{"compound": "TiRhCoTl", "space_group": "I4̄m2, #119", "system": "on the lattice of TiRhCoCd", "method": "DFT (LDA)", "net spin moment [μB per atom]": 0.17}
{"compound": "CoNi2Si2", "space_group": "I4/mmm", "system": "on the lattice of WNi2Si2", "method": "DFT (PBEsol)", "net spin moment [μB per atom]": 0.17}